Simulation summary

| crystal | space group | case | lab value | method | result |
|---|---|---|---|---|---|
| Mg<sub>5</sub>CdS<sub>6</sub> (magnesium cadmium sulfide) | C2/m | - | - | r2SCAN+rVV10 | ρ<sub>calc</sub> 3.28 g cm⁻³; signed distance to the hull of all other phases (positive above) 19 meV/atom; atomization energy per atom 3.93 eV atom⁻¹ |
| MAX-phase chromium aluminum carbide | - | (20-23)-oriented surface, no spin | - | LDA | surface formation energy 2.75 J m⁻² |
| Nb<sub>2</sub>C (diniobium carbide) | Pnma | F<sub>i</sub> | - | r2SCAN | binding energy E<sub>b</sub> of one inserted F atom 2.11 eV; excess volume of the cell with one added F atom over the pristine cell 8.4 Å^3; change in total magnetization of the cell upon insertion of one F atom 0.00 μ_B |
| PbFCl-type yttrium fluorosulfide | - | - | - | HSE06 | calculated E<sub>gap</sub> 2.28 eV |
| YB<sub>3</sub>O<sub>6</sub> (yttrium metaborate) | C2 | - | - | r2SCAN | ρ<sub>calc</sub> 3.05 g cm⁻³; signed distance to the hull of all other phases (positive above) 37 meV/atom; atomization energy per atom 6.90 eV atom⁻¹ |
| K<sub>2</sub>Sn<sub>2</sub>Se<sub>5</sub> (potassium tin selenide) | C2/c | - | - | r2SCAN | high-frequency dielectric constant ε<sub>∞</sub> (r2SCAN) 6.43 |
| Ta<sub>3</sub>Te<sub>2</sub> (tantalum telluride) | I4/mmm | - | - | r2SCAN | heat of formation -0.28 eV atom⁻¹ |
| LiBiO<sub>3</sub> (lithium bismuthate) | Pccn | - | optical gap 1.7 eV (diffuse reflectance) | HSE06 with spin-orbit coupling | calculated E<sub>gap</sub> 1.64 eV |
| LiScCuAl | F-43m | (210) surface | - | r2SCAN | vacuum work function 3.33 eV |
| LiTi<sub>3</sub>S<sub>6</sub> (lithium titanium sulfide) | P-3m1 | - | - | r2SCAN+rVV10 | bulk modulus 50 GPa |
| Sr-Pd-Ga compound SrPd<sub>2</sub>Ga<sub>2</sub> | P4/nmm | (101)-oriented surface | - | r2SCAN | vacuum work function 2.87 eV |
| Sc<sub>2</sub>SiSe | Cmcm | - | - | r2SCAN+rVV10 | net spin moment 0.00 Bohr magnetons per atom |